First-principles data

Mg$_5$Pd intermetallic in P4/mmm, neutral vacant Pd site, 24-atom simulation cell; r²SCAN; average outward relaxation of the first-neighbor shell around the defect -0.028 Å; displacement d$_{max}$ of the most displaced host atom 0.034 Å
Ca2RuRhO6 in C2/m, (110) surface, 5.9 Å film; SevenNet-0 (machine-learned potential); surface energy 1.10 J/m²
ordered Ta$_{0.75}$Nb$_{0.25}$P$_2$ in P1; r²SCAN; density 7.657 g/cm^3; mean nearest-neighbour (NN) spacing 2.454 Å; lattice constant a 4.726 Å; b 6.586 Å; lattice parameter c 6.812 Å; mean interatomic distance between niobium and its 11 nearest neighbouring atoms 2.760 Å
CuNiO2 in C2/m, (100) surface, 4.8 Å film; GGA-PBEsol; surface energy 0.72 J/m²
vanadium rhodium silicide (V$_5$RhSi$_2$) in P$\bar{4}$m2, neutral vacant Si site, 32 atoms per supercell, pure elements as reference; TM (remark: doubtful: it includes the strain energy of another functional's geometry); ΔE$_f$ 4.77 eV
Y$_4$PdZn$_2$Al intermetallic in R$\bar{3}$m; PET-OMat-S (machine-learned potential); modulus of rigidity (Hill average) 28.79 GPa; Young's modulus (Voigt–Reuss–Hill average) 75.52 GPa; second-order elastic constant C$_{11}$ 110.8 GPa; second-order elastic constant C$_{12}$ 51.17 GPa; second-order elastic constant C$_{13}$ 38.20 GPa; second-order elastic constant C$_{33}$ 124.8 GPa
CoNi2Te2 in Ibam, (010) surface, 20.7 Å film; HISS (remark: doubtful: it includes the strain energy of another functional's geometry); surface energy 0.40 J/m²
CaZnO2 in P3121, (10-10) surface, 6.3 Å film; HSE; CBM depth below vacuum 1.98 eV
Fe$_2$CoPt$_7$Ni$_4$ intermetallic in P4mm; EAM (force field); second-order elastic constant C$_{44}$ 88.87 GPa; ν$_H$ 0.377
Al$_4$P$_3$N in Pm$\bar{3}$m; GGA-PBEsol; formation energy per atom -0.24 eV per atom
Nb$_5$Mo$_4$Cu intermetallic in P4/mmm, (101) facet, 9.4 Å thick; HSE12s; density of states N(E) averaged over approximately E$_F$ ± 0.2 eV 0.679 states/eV per atom
Ba2TiMnSe6 in P-3m1, (10-10) surface, 12.0 Å film; HSE (remark: not the ground state); magnetic moment per atom 0.30 μ_B/atom